First-principles data

orthorhombic TiNb₂Ir [#40] by r2SCAN meta-GGA => width of hyperbolic range 0.00 eV, mean interband ε2 from 800 to 2500 nm 56
hexagonal CaBi [#194] by r²SCAN+rVV10 => width of hyperbolic range 1.48 eV, mean interband ε2 from 800 to 2500 nm 0.11
tetragonal YPd₂Ge₂ [#129] by r2SCAN meta-GGA => width of hyperbolic range 0.00 eV, mean interband ε2 from 800 to 2500 nm 30
Tb2Ni2Sn [Immm] by r2SCAN meta-GGA => width of hyperbolic range 0.00 eV, mean interband ε2 from 800 to 2500 nm 32
rhombohedral SrNi₂Cu [#166] by r2SCAN meta-GGA => width of hyperbolic range 0.11 eV, mean interband ε2 from 800 to 2500 nm 17
hexagonal VRhGa [#194] by r2SCAN meta-GGA => width of hyperbolic range 0.02 eV, mean interband ε2 from 800 to 2500 nm 47
tetragonal BaYIn₂ [#123] by r2SCAN meta-GGA => width of hyperbolic range 0.00 eV, mean interband ε2 from 800 to 2500 nm 18
Hf2ZrSb [Cmcm] by r2SCAN meta-GGA => width of hyperbolic range 0.23 eV, mean interband ε2 from 800 to 2500 nm 27
Mg3ZrPd4 [P4/mmm] by r2SCAN meta-GGA => width of hyperbolic range 0.00 eV, mean interband ε2 from 800 to 2500 nm 41
tetragonal MnAuAl [#123] by r2SCAN meta-GGA => width of hyperbolic range 0.00 eV, mean interband ε2 from 800 to 2500 nm 36
monoclinic Sr₃Ni₂Ge₄ [#12] by r2SCAN meta-GGA => width of hyperbolic range 0.66 eV, mean interband ε2 from 800 to 2500 nm 18
monoclinic Ca₂Cu₂Ga [#15] by r2SCAN meta-GGA => width of hyperbolic range 0.00 eV, mean interband ε2 from 800 to 2500 nm 40
WRu3 [I4/mmm] by r2SCAN meta-GGA => width of hyperbolic range 0.00 eV, mean interband ε2 from 800 to 2500 nm 70
SrPd5Sb2 [Immm] by r2SCAN meta-GGA => width of hyperbolic range 0.00 eV, mean interband ε2 from 800 to 2500 nm 30
tetragonal La₃Ni₂B₂N₃ [#139] by r2SCAN meta-GGA => width of hyperbolic range 0.25 eV, mean interband ε2 from 800 to 2500 nm 5.2
Mg6Ag5Al [Immm] by r2SCAN meta-GGA => width of hyperbolic range 0.00 eV, mean interband ε2 from 800 to 2500 nm 34
tetragonal Rh₄IrZn₅ [#123] by r2SCAN meta-GGA => width of hyperbolic range 0.00 eV, mean interband ε2 from 800 to 2500 nm 13
tetragonal MgHf₂Pd₃ [#123] by r2SCAN meta-GGA => width of hyperbolic range 0.00 eV, mean interband ε2 from 800 to 2500 nm 31
InHf2Te4 [P2/m] by r²SCAN+rVV10 => width of hyperbolic range 0.48 eV, mean interband ε2 from 800 to 2500 nm 5.9
orthorhombic Ni₂PdP [#63] by r2SCAN meta-GGA => width of hyperbolic range 0.00 eV, mean interband ε2 from 800 to 2500 nm 36
TbFe4Al8 [I4/mmm] by r2SCAN meta-GGA => width of hyperbolic range 0.00 eV, mean interband ε2 from 800 to 2500 nm 32
orthorhombic La₃CuAu₂ [#65] by r2SCAN meta-GGA => width of hyperbolic range 0.00 eV, mean interband ε2 from 800 to 2500 nm 23
tetragonal Ni₂PtSi [#123] by r2SCAN meta-GGA => width of hyperbolic range 0.00 eV, mean interband ε2 from 800 to 2500 nm 35
monoclinic Sr₂Pd₃In₂ [#12] by r2SCAN meta-GGA => width of hyperbolic range 0.00 eV, mean interband ε2 from 800 to 2500 nm 35
tetragonal SrNi₂Cu₄ [#139] by r2SCAN meta-GGA => width of hyperbolic range 0.00 eV, mean interband ε2 from 800 to 2500 nm 42
Pd2Zn3 [R-3m] by r2SCAN meta-GGA => width of hyperbolic range 0.00 eV, mean interband ε2 from 800 to 2500 nm 31
tetragonal BaAg₂GaGe [#129] by r2SCAN meta-GGA => width of hyperbolic range 0.00 eV, mean interband ε2 from 800 to 2500 nm 34
orthorhombic Mg₅Ga₂Sn₂ [#64] by r2SCAN meta-GGA => width of hyperbolic range 0.00 eV, mean interband ε2 from 800 to 2500 nm 61
monoclinic SnSbAs₂ [#8] by r²SCAN+rVV10 => width of hyperbolic range 0.57 eV, mean interband ε2 from 800 to 2500 nm 24
tetragonal CeRh₂As₂ [#129] by r2SCAN meta-GGA => width of hyperbolic range 0.00 eV, mean interband ε2 from 800 to 2500 nm 32
orthorhombic Sr₂AgGa₅ [#63] by r2SCAN meta-GGA => width of hyperbolic range 0.00 eV, mean interband ε2 from 800 to 2500 nm 43
ZrTa4Nb [P-3m1] by r2SCAN meta-GGA => width of hyperbolic range 0.00 eV, mean interband ε2 from 800 to 2500 nm 22